DFT results

[PBEsol] Pt4S4SeTe3 in R3m, on the lattice of Sn4S4SeTe3: mean distance to the nearest neighbour = 2.495 Å, mean distance from the Pt site to its first shell of neighbours = 2.525 Å